crystal  system  functional  remark  reaction energy E_rxn, non-interacting separate adsorbates [eV]
reaction Ru(CH2CHCHCH2)(PhEt)* → Ru(PhEt)* + CH2CHCHCH2* on Ru(10-11)  PhEt: ethylbenzene  optB88-vdW//rev-vdW-DF2  this method puts whole depositions too far uphill  -0.18